crystal	symmetry	system	functional	result	lab value
SO₂Cl₂	Fdd2	-	SOGGA	theoretical direct gap E_g,dir 3.860 eV	-
2H-SnS2	P-3m1	-	PBE0	theoretical direct gap E_g,dir 3.397 eV	smallest direct gap 2.88 eV (CdI2 type, single crystal, forbidden direct transitions, optical absorption)
Cu₃K₃P₂	R3̄m	-	DD-PBE0	theoretical direct gap E_g,dir 2.191 eV	-
InCuMg₂Se₄	I4̄2m	with the lattice vectors of Mg₂CuGaSe₄	DSH	theoretical direct gap E_g,dir 2.745 eV	-
CuPN₂	I4̄2d	biaxial ε_∥ = -0.8%, (110) plane	r2SCAN-L	theoretical direct gap E_g,dir 2.221 eV	-
ZrSSe	P2₁/m	biaxial ε_∥ = +0.75%, (100) plane	HSE06+D3	theoretical direct gap E_g,dir 1.685 eV; E(ε) − E(0) 1.301 meV/atom; average in-plane stress (tensile positive) 1.064 GPa	-
Cu2InGaSe4	I-4	-	GW (G0W0@r2SCAN)	theoretical direct gap E_g,dir 0.469 eV	-
CaRb₂Cl₂I₂	I4/mmm	-	GLLB-SC	theoretical direct gap E_g,dir 7.685 eV	-
Ga₄In₂AsP₃Sb₂	C2	-	HSE06 hybrid DFT	theoretical direct gap E_g,dir 0.712 eV; hole effective mass (harmonic mean over directions) 0.134 m₀	-
WZnO₄	P2/c	-2.4% strain applied along the [001] axis	GW (G0W0@HSE06)	theoretical direct gap E_g,dir 4.969 eV	-
TlNaS	P4/nmm	-	r2SCAN meta-GGA	theoretical direct gap E_g,dir 1.665 eV	-
hexagonal CdSe	-	biaxial ε_∥ = +1%, (101̄0) plane	HSE06 hybrid DFT	theoretical direct gap E_g,dir 1.454 eV; E(ε) − E(0) 1.300 meV/atom; average in-plane stress (tensile positive) 0.717 GPa	unstrained CdSe (hexagonal, P63mc): band gap 1.75 eV (293 K)
ScTlSnBr6	P312	+1.5% uniaxial strain along [1-100]	SCAN0	theoretical direct gap E_g,dir 4.595 eV	-
Cu₂BaSiSe₂Te₂	C2	-	optB86b-vdW+U	theoretical direct gap E_g,dir 1.149 eV	-
HfZr3Br8	R3m	on the lattice of HfZr3Cl8	HSE06+D3	theoretical direct gap E_g,dir 0.934 eV	-
Cs2CaCl2I2	I4/mmm	-1.5% uniaxial strain along [100]	HSE06 hybrid DFT	theoretical direct gap E_g,dir 5.417 eV	-